FeIn2O4 [I41/amd], neutral Fe-on-In antisite, 28-atom cell | LDA+U | density of states N(E) averaged over approximately E_F ± 0.4 eV 0.210 states/eV per atom | spin polarization around the Fermi energy -99.01 % | total spin moment per cell 21.01 μ_B | largest atomic spin magnetic moment 3.967 μ_B
Ag3SeF2 [Immm], (010) surface, 5.2 Å film | HSE03+SOC (remark: doubtful: it includes the strain energy of another functional's geometry) | surface energy σ 0.20 J m⁻²
rubidium copper selenide RbCu4Se3 [P4/mmm], Cu-site Au, substituted fraction x = 1/16 | PBEsol | substitutional energy 0.59 eV
Ti12CO3N2 [Cmm2] | MACE-MPA-0 (machine-learned potential) (remark: doubtful: the cell is unstable against strain in DFT) | modulus of rigidity (Hill average) 79.51 GPa | Hill Young's modulus E_H 209.4 GPa | VRH Poisson's ratio 0.317 | longitudinal acoustic velocity (polycrystalline average) 7.768 km s⁻¹ | shear sound speed (polycrystalline) 4.021 km s⁻¹ | Debye temperature derived from elastic moduli 578.5 K
yttrium nickel aluminum sulfide Y3NiAlS7 [P6_3], S-site P (site 3 of 3), substituted fraction x = 1/14 | r2SCAN (remark: doubtful: two programs disagree under PBEsol) | substitutional energy 2.07 eV
calcium zinc arsenide CaZnAs [C2/m], (010) surface plane, slab thickness = 4.2 Å | LDA | calculated band gap E_g 0.27 eV
yttrium lead telluride Y2PbTe4 [C2/m], (001) surface plane, slab thickness = 20.4 Å | HSE12+SOC | calculated lowest direct bandgap 1.114 eV
MgCd2Zn2Se5 [R3m], neutral Se vacancy (next to 1 Cd and 3 Mg), 40-atom cell | r2SCAN | mean radial displacement of the defect's first coordination shell (positive outward) -0.287 Å | maximum change in position of a host atom 0.960 Å
In5N2PAs2 [Imm2], neutral N vacancy, periodic cell with 30 atoms | r2SCAN | mean radial displacement of the defect's first coordination shell (positive outward) -0.010 Å | maximum change in position of a host atom 0.562 Å
gold silver antimonide AuAgSb [F-43m], neutral Sb antisite on the Au site, periodic cell with 24 atoms | r²SCAN+SOC | density of states N(E) averaged over approximately E_F ± 0.4 eV 0.331 states/eV per atom
scandium rhodium selenide Sc7Rh2Se2 [Imm2], (010) surface plane, slab thickness = 7.0 Å | PBEsol | density of states N(E) averaged over approximately E_F ± 0.2 eV 1.208 states/eV per atom
Y4Ru2Ag intermetallic [R-3m], (10-11) surface plane, slab thickness = 8.2 Å | optB88-vdW | calculated band gap E_g 0.00 eV
rhodium cobalt selenide Rh2CoSe6 [C2/m] | r2SCAN | bulk modulus B 103 GPa
AgBSe2 [I-42d] | HSE06 | average volume per atom 19.1 Å^3/atom
silver chromium gallium fluoride Ag2CrGaF8 [Cmmm] | PET-OMat-S (machine-learned potential) | modulus of rigidity (Hill average) 10.34 GPa | Hill Young's modulus E_H 28.89 GPa | VRH Poisson's ratio 0.397 | longitudinal acoustic velocity (polycrystalline average) 3.675 km s⁻¹ | shear sound speed (polycrystalline) 1.517 km s⁻¹ | Debye temperature derived from elastic moduli 206.8 K
CoNi intermetallic [C2/m], (001) surface plane, slab thickness = 3.8 Å | PBEsol | surface energy σ 2.60 J m⁻²
Ta2Ni3Zn intermetallic [P6_3/mmc], (10-10) surface plane, slab thickness = 8.4 Å | AM05 (remark: doubtful: it includes the strain energy of another functional's geometry) | surface energy σ 3.15 J m⁻²
Ti5Ge3 [P63/mcm], W substituting for Ti (8-fold site), 1 in 20 | PET-MAD-S 1.6 (machine-learned potential) | substitutional energy 1.10 eV
TaPtNiCu intermetallic [I-4m2], (100) surface plane, slab thickness = 7.5 Å | r2SCAN | work function 4.92 eV
Hg3ZnTe4 [I-42m] | Stillinger-Weber (force field) | single-crystal elastic constant C44 18.89 GPa | VRH Poisson's ratio 0.343 | longitudinal acoustic velocity (polycrystalline average) 2.944 km s⁻¹ | shear sound speed (polycrystalline) 1.440 km s⁻¹ | Debye temperature derived from elastic moduli 151.2 K
CrPO5 [Cc] | r2SCAN | largest atomic spin magnetic moment 0.883 μ_B
strontium calcium sulfide Sr3CaS4 [P4/mmm], S-site N (next to 6 Sr), substituted fraction x = 1/16 | HSE06 (remark: doubtful) | calculated widest DOS gap near the Fermi level E_F 2.026 eV
La6ZnBi2 intermetallic [P-62m], (10-10) surface plane, slab thickness = 7.5 Å | r2SCAN | average nearest-neighbor distance 3.169 Å | film thickness t from the outermost nuclear positions 6.024 Å | shortest interatomic contact 3.043 Å
L21 GaRu2Mn, Ga-site Pb, substituted fraction x = 1/8 | SevenNet-l3i5 (machine-learned potential) (remark: not the ground state) | substitutional energy 1.96 eV
Ta5W6Mo intermetallic [Immm], (001) surface plane, slab thickness = 6.8 Å | LDA | work function 4.61 eV
HfTiCN(110) surface [P4/mmm], slab thickness = 11.0 Å | PET-OMat-S (machine-learned potential) | surface energy σ 1.31 J m⁻²
TaRh intermetallic [P2/m] | PBEsol+DMFT | calculated band gap E_g 0.00 eV; vs measured: TaRh (phase not stated): band gap = 0 eV (a metal, no gap)
Sc3NiCu2 [Cmmm], (010) surface, 6.7 Å film | r²SCAN+rVV10 | density of states N(E) averaged over approximately E_F ± 0.2 eV 0.734 states/eV per atom
AsSBr [P2_1/m], 2D sheet, 3-layer | HSE06+D3 | calculated band gap E_g 2.03 eV; vs measured: bulk AsSBr (phase not stated): band gap = 2.5 eV (temperature dependence of conductivity)
Y4As3Sb [Cmmm], Sb-site Ge, substituted fraction x = 1/4 | r2SCAN | substitutional energy 1.14 eV
lanthanum hafnium arsenide LaHfAs2 [R-3m], (11-20) surface plane, slab thickness = 10.0 Å | PBEsol | work function 3.46 eV
zirconium indium carbide Zr6InC [R-3] | HISS | density of states N(E) averaged over approximately E_F ± 0.4 eV 0.575 states/eV per atom